{"compound": "MnVNP", "space_group": "Cc", "system": "-0.8% biaxial strain in the (001) plane", "method": "DFT (LDA)", "E_strain [meV atom⁻¹]": 1.123, "average in-plane stress (tensile positive) [GPa]": -2.057}
{"compound": "AuGaTe₂", "space_group": "P4/nmm", "system": "+1.5% biaxial strain in the (001) plane", "method": "MACE-MPA-0 (machine-learned potential)", "E_strain [meV atom⁻¹]": 4.160, "average in-plane stress (tensile positive) [GPa]": 1.698}